Calculated properties

Crystal & Case & Theory & Remark & Relative energy of the parent bulk polymorph, referenced to bulk monoclinic P21/c [meV per cation] \\
\hline
cubic-derived (Fm-3m) HfO$_2$ (111) film with 5 layers of metal ions and vacuum on both sides & in-plane lattice relaxed, with areas as cut, bare, held to its symmetry & r²SCAN+rVV10 & not checked against measurements & 203.1 \\
free-standing (001) slab of polar orthorhombic (Pca21) ZrO$_2$ with 12 cation layers & uncapped clean surfaces, c-axis polar, sides named for the polarization inherited from the bulk on cutting & one-shot HSE06 on r²SCAN+rVV10 orbitals and geometries & not checked against measurements & 62.4 \\
free-standing (001) slab of polar orthorhombic (Pca21) Hf$_{0.5}$Zr$_{0.5}$O$_2$ with 4 cation layers & alternating hafnium and zirconium planes, polar c axis, lattice relaxed in the film plane, areas taken as cut, both faces bare and named by the polarization as cut & HSE06 on r²SCAN+rVV10 geometries & not checked against measurements & 67.1 \\